DFT results

We ran DFT (r2SCAN) on boron arsenide (BAs) (F4̄3m, No. 216) (stretched along [211], otherwise unconstrained) and found that its Young's modulus (at small strain) is 318 GPa.